{"formula": "S-for-Rh substitution at the Σ5 (310)[001] symmetric tilt grain boundary in RhAl of CsCl type", "case": "Γ = 1/0.84 atoms/nm²", "xc": "GGA-PBEsol", "remark": "not checked against measurements", "segregation energy from a substitutional site in bulk RhAl (negative if bound) (most stable site) [eV]": -2.01}